| Crystal | System | Theory | Remark | Result |
|---|---|---|---|---|
| wurtzite Al₀.₈₃Sc₀.₁₇N with oxygen substituted on 12.5% of anion sites and a compensating cation-vacancy concentration of 4.17% of cation sites | zero stress, single Al₃₈Sc₈N₄₂O₆ SQS, monodomain state | r²SCAN+rVV10 | this method missed its lab check | piezoelectric constant d33 14.3 pm/V; piezoelectric constant d31 -5.6 pm/V; piezoelectric constant d15 -2.7 pm/V; piezoelectric constant d33,f of a clamped film (along c) 8.86 pm/V |
| Me-amd ligand loss from IrO(Me-amd)* to give IrO* and Me-amd* on the (111) surface of iridium | Me-amd: N,N'-dimethylacetamidinate | harmonic transition-state theory on rev-vdW-DF2 | this method missed its lab check on barriers | log10 of the forward rate constant in s⁻¹ (200 °C) 11.5; log10 of the forward rate constant in s⁻¹ (300 °C) 11.7; log10 of the forward rate constant in s⁻¹ (400 °C) 11.9; log10 of the backward rate constant in s⁻¹ (300 °C, per site at unit coverages) 7.1 |
| Ga-Zn-O in the amorphous phase (Ga:Zn at. ratio 1:1) | Zn atom (bonded to 4 O; 3.53 Å from the defect) at an O vacancy (charge 0; the missing O was bonded to 2 Ga and 1 Zn; nearest metals Ga at 1.4 Å, Zn at 1.8 Å, Ga at 2.1 Å, Ga at 3.3 Å and Zn at 3.3 Å) | HSE06 on r²SCAN geometries | such values missed their lab check; a learned potential made the glass | quadrupole coupling C_Q of ⁶⁷Zn -25.3 MHz |
| an isolated pair of neutral Ti and Mo atoms | lowest electronic state found, classical scattering by the repulsive part of the potential, by centre-of-mass energy | scalar-relativistic r²SCAN | not checked against measurements | momentum-transfer cross section (at 100 eV) 3.62 Å²; momentum-transfer cross section (at 300 eV) 2.36 Å²; momentum-transfer cross section (at 1000 eV) 1.33 Å²; momentum-transfer cross section (at 3000 eV) 0.666 Å² |